AlAsSeZn (11-20) (R3m), d_slab = 4.0 Å | GGA-PBEsol | E_vac − E_CBM: 3.35 eV
As4Ga8P3Sb (Pm), Se substitutional on As (site 2 of 4), 1/8 substitution | GGA-PBEsol | calculated HOMO-LUMO gap: 0.000 eV
wolframite-type magnesium tungsten oxide (001), d_slab = 9.9 Å | PBE0@PBE | IP: 8.78 eV
Ag2SSnTe2 (100) (Cmc21), d_slab = 13.2 Å | TASK | E_vac − E_CBM: 4.13 eV